Calculated properties

At the r2SCAN level, tetragonal BaIr3Al3 in No. 129 (without spin polarization) shows a calculated density of 10.10 g cm⁻³, a cohesive energy of 5.73 eV/atom and an electronic DOS g(EF) of 0.272 per eV per atom.
At the r2SCAN+rVV10 level, orthorhombic SrAl2S4 in No. 21 shows an average volume per atom of 23 Å³ per atom.
At the HSE06 with charge correction, and PBE+U band edges corrected to HSE06 level, Al18Ga12In6N36:Cd shows a luminescence photon energy of 2.36 eV.
According to PBE, platinum on the (0001) face of ruthenium (temperature 300 °C, pressure 100 Pa) has an energy change of the most favourable swap with the second atomic layer of 0.61 eV, an activation energy for O + H of 0.67 eV, an Ea(OH + H) of 0.28 eV and a decimal logarithm of the time required for cleaning, in s of -5.04.